* Li$_{2}$Mg$_{2}$S$_{3}$O$_{12}$ (Pbcn), magnesium self-interstitial ($\mathrm{Mg_{i}}$), under the most favorable growth conditions for the defect: r²SCAN with HSE06 band edges (remark: further charges may be stable) defect formation energy E^f for a mid-gap Fermi level 3.40 eV
* cubic copper nitride, phosphorus replacing nitrogen ($\mathrm{P_{N}}$), μ$_{i}$ fixed by the host's decomposition phases: r²SCAN with HSE06 band edges defect formation energy E^f for a mid-gap Fermi level 2.35 eV